Computed values

Task: estimate the r²SCAN+rVV10 result for a shorted capacitor of polar (Pca21) ZrO2 (001) between W(110) electrodes (8 cation planes thick, bcc W strained to fit the film, abrupt single-domain model, polarization counted from cubic fluorite, planes counted from the interface that the polarization points away from) (remark: not checked against measurements).
Answer: out-of-plane polar cation-anion offset in cation plane 2 0.28 Å, out-of-plane polar cation-anion offset in cation plane 3 0.30 Å, out-of-plane polar cation-anion offset in cation plane 4 0.30 Å, out-of-plane polar cation-anion offset in cation plane 5 0.31 Å, out-of-plane polar cation-anion offset in cation plane 6 0.31 Å and out-of-plane polar cation-anion offset in cation plane 7 0.31 Å

Q: What does rev-vdW-DF2 give for CNH2 adsorbed on Al/Rh-terminated RhAl(110)?
A: The shortest bond from adsorbate C to surface Rh is 1.99 Å, the C-N bond length within the adsorbate is 1.32 Å and the N-H bond length within the adsorbate is 1.02 Å.

Q: What does HSE06 on r²SCAN geometries give for an In atom (neighbours O at 2.17, 2.17, 2.19, 2.21, 2.21 and 2.25 Å; nearest metal Zn at 2.96 Å; 7.25 Å from the defect) at an O vacancy (charge +1; the missing O was bonded to 2 Ga and 1 Zn; nearest metals Ga at 1.8 Å, Zn at 2.2 Å, Ga at 2.3 Å, Zn at 3.1 Å and Ga at 3.1 Å) in amorphous 1:3:6 indium-gallium-zinc oxide (remark: a learned potential made the glass; it may ionize in a larger cell; this form is never the stable one in HSE06)?
A: The net s spin on the atom (in its PAW sphere) is 0.001 electrons, the net p spin on the atom (in its PAW sphere) is 0.000 electrons and the net d spin on the atom (in its PAW sphere) is 0.000 electrons.

Task: estimate the transition-state theory on rev-vdW-DF2//r²SCAN+rVV10 result for tetrakis(dimethylamido)hafnium adsorbed on a full inhibitor layer of (dimethylamino)trimethylsilane (bound by SiMe3(NMe2) → SiC5H14N* + ½ H2; 2.0 per nm²), less one molecule per cell, on bare W(110) (1.48 nm² cell, gas at 10 Pa) (remark: not checked against measurements; with estimated vibrations).
Answer: log10 of the equilibrium fractional coverage by the intact molecule, ignoring reactions (250 °C) -1.7

Q: What does harmonic transition-state theory on RPBE//rev-vdW-DF2 give for loss of one H atom from adsorbed AlHCl to the surface, forming AlCl* and H*, on Al-terminated Al₃Ti(110)?
A: The log10 of the forward rate constant in s⁻¹ (200 °C) is 10.0, the log10 of the forward rate constant in s⁻¹ (300 °C) is 10.6, the log10 of the forward rate constant in s⁻¹ (400 °C) is 11.0 and the log10 of the backward rate constant in s⁻¹ (300 °C, per site at unit coverages) is 11.4.

Q: What does a collision-limit estimate on PBE0-D3(BJ) give for the gas-phase reaction Re(CO)4 → Re(CO)3 + CO (remark: not checked against measurements)?
A: The log10 of an upper bound on the high-pressure rate constant in s⁻¹ (200 °C) is -5.6, the log10 of an upper bound on the high-pressure rate constant in s⁻¹ (300 °C) is -1.4 and the log10 of an upper bound on the high-pressure rate constant in s⁻¹ (400 °C) is 1.5.

Task: estimate the r2SCAN meta-GGA result for the Al recoil in AlN (#186) (wurtzite structure, bonded to 4 N, 192-atom cell at 0 K, kicked along [0.78 0.11 -0.89 -1], 52° from pointing at a bonded neighbour, on a line that passes 1.0 Å from the Al atom 4.2 Å ahead, one trajectory after a recoil of 42.8 eV) (remark: not checked against measurements).
Answer: potential energy over the perfect crystal's (at the trajectory's highest frame) 32.76 eV

Task: estimate the ωB97M-V//ωB97X-D3(BJ) result for the gas-phase dissociative electron attachment e⁻ + TiCpH → TiCp + H⁻ (remark: not checked against measurements; a ground state's spin is unsure).
Answer: thermochemical threshold energy at 0 K 2.49 eV

Q: What does DD-r²SCAN give for a vacancy of Si in β-Si3N4 (P63/m) (net spin 1 μB at charge -1 and 0 μB at charge -2) (remark: such values missed their lab check)?
A: The emission width at 0 K (electron capture at charge -1) is 0.67 eV and the emission width at 0 K (hole capture at charge -2) is 0.55 eV.

Q: What does PBE0-D3(BJ)/SMD//B3LYP-D4 give for the formation of SiF(NH₂)(OSiH₃)₂ and SiH₃(OH) from SiF(OSiH₃)₃ and NH₃ in aqueous solution (in pure water, 1 M undissociated molecules, continuum solvation only) (remark: checked against only a few measurements)?
A: The Gibbs energy of reaction at 25 °C is 41.8 kJ/mol.

Task: estimate the LAK on r²SCAN geometries result for an O atom (bonded to 1 Ga and 3 Zn; 2.81 Å from the defect) at interstitial H (charge +1; as a hydroxyl; nearest metals Zn at 2.5 Å, Zn at 2.5 Å, Zn at 2.7 Å, Zn at 2.9 Å and Zn at 3.2 Å) in amorphous Ga-Zn mixed oxide with a molar Ga-to-Zn ratio of 1:2 (remark: such values missed their lab check; a learned potential made the glass; includes a lasting rearrangement of the glass).
Answer: quadrupole coupling C_Q of ¹⁷O 3.30 MHz

Task: estimate the DLPNO-CCSD(T)/CBS//B3LYP-D4 plus ωB97M-V/SMD solvation with no outer waters result for the formation of [AlF(H₂O)₅]²⁺ from [Al(H₂O)₆]³⁺ and F⁻ in aqueous solution with release of H₂O (remark: the same calculation in ωB97M-V/SMD missed its lab check; the method's mean absolute error on like measurements is 9.5 log units).
Answer: log10 of the binding constant at 25 °C 27.6

Q: What does harmonic transition-state theory on optB88-vdW//rev-vdW-DF2 give for the surface reaction Hf(NH₂)Cl₂_ads → HfCl₂_ads + NH₂_ads at the Hf/N-terminated (100) surface of HfN (remark: the same calculation in rev-vdW-DF2 missed its lab check on barriers)?
A: The log10 of the forward rate constant in s⁻¹ (200 °C) is 3.5, the log10 of the forward rate constant in s⁻¹ (300 °C) is 5.2 and the log10 of the forward rate constant in s⁻¹ (400 °C) is 6.3.

Task: estimate the ωB97M-V//ωB97X-D3(BJ) result for gaseous SnS2 (name: tin disulfide).
Answer: change in the cation's energy on relaxing from the neutral's geometry -0.09 eV and change in the anion's energy on relaxing from the neutral's geometry -1.29 eV

Task: estimate the ωB97M-V//ωB97X-D3(BJ) result for the gas-phase dissociation GeH2(NCMe)⁺ → GeH(NCMe) + H⁺ (NCMe: acetonitrile) (remark: not checked against measurements).
Answer: dissociation energy at 0 K 9.28 eV

Task: estimate the r²SCAN on r²SCAN+rVV10 geometries result for reacted GeCl4 (split into Cl3Ge (on Ir) and Cl (on Ir)) on clean Ir(111) (surface coverage 0.98 nm⁻²) (remark: other products may be lower).
Answer: work function with the adsorbate 5.33 eV